Computed values

| Formula | Space group | System | Method | Remark | Result |
|---|---|---|---|---|---|
| an adlayer of Cp on Si-terminated TaSi2(10-12) | - | 2.04 nm² cell | rev-vdW-DF2 | not checked against measurements | mean energy of formation per adsorbate from CH4(g) and H2(g) at 3.9 per nm² 5.62 eV; mean energy of formation per adsorbate from CH4(g) and H2(g) at 4.9 per nm² 5.80 eV |
| hydroxylated monoclinic ZrO2(-111), with 4.5 bridging OH per nm² | - | MoO2Cl2 adsorbed, 1.33 nm² cell | r2SCAN+rVV10 | includes a rearrangement of the surface | change in the cell's dipole moment on adsorption (positive if its positive end points outward) -0.50 e Å; zero-point correction to the adsorption energy, ΔE_ZPE 0.02 eV; harmonic ΔS of adsorption at 250 °C and 1 bar -192 J/(mol K) |
| threefold-coordinated Ga with a dangling bond, bonded to two As and one O, near the interface of Al2O3 on the cation-terminated In0.5Ga0.5As(001) surface | - | 0.5 Å into the In0.5Ga0.5As from interface 2, the lower cation-terminated (001) face of In0.5Ga0.5As against Al2O3, total charge 0, reaction: Ga• + H2O → Ga-OH + H | HISS + transition-state theory with a kT/h prefactor | one path at one site in one model; the released atom ends up bonded, not free; the products have a lower arrangement; not checked against measurements | log10 of the backward rate constant in s⁻¹, including ZPE correction, at 125 °C 9.0; log10 of the backward rate constant in s⁻¹, including ZPE correction, at 400 °C 10.8 |
| gas-phase dissociative electron attachment e⁻ + SiMe(NHMe) → SiMe + NHMe⁻ | - | - | B2GP-PLYP-D3(BJ)//ωB97X-D3(BJ) | not checked against measurements | thermochemical threshold E_th(0 K) 3.92 eV |
| cubic GaP | - | substitutional Si impurity at the Ga site adjacent to a vacancy on the P sublattice, minimum-energy configuration at every charge state | DFT-HSE06 | not checked against measurements | ΔE^f (q = 0, hydrostatic, ΔV/V_0 = -1.5%) -132 meV; ΔE^f (q = 0, hydrostatic, ΔV/V_0 = +1.5%) 113 meV; change in defect formation energy at +2% biaxial strain in the (001) plane, most favorable orientation, charge state 0 47 meV; E_form(ε = -1%) − E_form(ε = 0), uniaxial σ ∥ [110], q = 0, lowest-energy orientation -178 meV; E_form(ε = +1%) − E_form(ε = 0), uniaxial σ ∥ [110], q = 0, lowest-energy orientation -19 meV |
| wurtzite-structure Al0.67Sc0.33N with 12.5% of its cation sites occupied by B | - | fully relaxed Al26Sc16B6N48 supercell, one special quasi-random structure | r2SCAN+rVV10 | - | average effective coordination number of N 2.9; mean N bond length 1.796 Å |
| gas-phase dissociative electron attachment e⁻ + MoO2(NMe2) → MoO2 + NMe2⁻ | - | - | PBE0-D3(BJ)//ωB97X-D3(BJ) | not checked against measurements | thermochemical threshold E_th(0 K) 3.39 eV |
| SiO2 on the polar faces of GaN | - | N atom (bonded to 4 Ga at 1.89 to 2.17 Å; 1.9 Å from the defect's centre; 1.2 Å into the GaN from the interface at the Ga face (0001) of GaN) at a Ga dangling bond (backed by three N) (charge +1; 1.1 Å into the GaN from the interface at the Ga face (0001) of GaN) in a stack | PBEsol ΔSCF on HSE06 geometries | atoms' shifts narrowly missed their lab check; one small model of the interface | ΔBE (N 1s, same atom, with defect minus without) 0.86 eV; initial-state term of ΔE_B(N 1s) relative to the same atom in the defect-free model 0.96 eV; final-state component of the N 1s CLS vs. the same atom in the defect-free cell -0.10 eV |
| gas-phase dissociative electron attachment e⁻ + TaF5(py) → TaF4(py)⁻ + F | - | py: pyridine | ωB97M-V//ωB97X-D3(BJ) | not checked against measurements; a ground state's spin is unsure; spin-contaminated | thermochemical threshold E_th(0 K) 5.24 eV |
| gaseous HfCpBr⁻ | - | doublet, anion of: bromo(cyclopentadienyl)hafnium | r2SCAN-D4//ωB97X-D3(BJ) | - | electronic spin-state splitting E_quartet − E_doublet 0.07 eV |
| ZnInGaO4 | R3m | H on O's site, ordered model, (1 Ga + 3 Zn)-coordinated O site, charge +1, no free-carrier scattering, 1e20 defects/cm³, averaged over directions | r2SCAN + T-matrix and Boltzmann transport | this method missed its lab check on dopants that give free carriers; the defect's scattering is probably a little low; the real, disordered material conducts heat much less well | lattice thermal conductivity (T = 300 K, boundary mean free path Λ_b = 20 nm) 4.94 W/(m K); lattice thermal conductivity (T = 300 K, boundary mean free path Λ_b = 100 nm) 8.22 W/(m K); lattice thermal conductivity (T = 300 K, boundary mean free path Λ_b = 1000 nm) 13.9 W/(m K) |
| Sc substituting for Al at the Σ3 (112)[1-10] symmetric tilt grain boundary in L12 Al3Sc | - | solute coverage of 0.61 nm⁻² | r2SCAN + Landauer transport | this method missed its lab check on pure metals' clean boundaries; may not be converged | excess specific resistance relative to the clean boundary 0.010 fΩ m²; areal resistance 1.79 fΩ m²; ⟨R⟩, average electron reflection probability 50.2 %; Landauer conductance per unit area 0.2802 ×10¹⁵ S/m² |